DFT results

C in Fd-3m, vanadium (V, which isn't a vacancy) on C's site, charge 0, spin 1/2, about D2d symmetry, nucleus: C with 4 C at 1.50 to 1.56 Å, 2.58 Å from the atom with the most spin, mean of 8 alike by DD-PBE0 on HSE06 geometries -> isotropic ¹³C hyperfine coupling a 23.4 MHz, axial ¹³C hyperfine coupling b (A∥ = a + 2b) 1.84 MHz, net spin on the atom (in its Voronoi cell) 0.012 electrons